Computed values

Within transition-state theory on r2SCAN+rVV10 (no better than guessing on published processes), the initial uptake of tricarbonyl(trimethylenemethane)ruthenium after the inhibitor aniline (100 Pa; a layer with a one-molecule gap in each cell wherever it stays) on bare C54-TiSi2(001) versus amorphous SiO2 with 4.1 OH per nm² (precursor at 10 Pa) (remark: this method missed its lab check on sticking probabilities; first steps on ideal surfaces, not a film's selectivity; one patch of a glass that a learned potential made; the limits are for a further step that takes 1 s or no time; the reference surface relaxed to a lower form; the slab has a lower form; this approach missed its lab check on selectivity; uptake on TiSi2(001) is rough) is found to have a lower end of the estimated range of log10 of the TiSi2(001) versus SiO2 uptake-rate ratio at 150 °C of -16.1, a lower end of the estimated range of log10 of the TiSi2(001) versus SiO2 uptake-rate ratio at 250 °C of -15.7, a lower end of the estimated range of log10 of the TiSi2(001) versus SiO2 uptake-rate ratio at 350 °C of -15.3, an upper limit of lg(R_TiSi2(001)/R_SiO2) at T = 150 °C of -6.4, an upper limit of lg(R_TiSi2(001)/R_SiO2) at T = 250 °C of -3.8 and an upper limit of lg(R_TiSi2(001)/R_SiO2) at T = 350 °C of -1.2.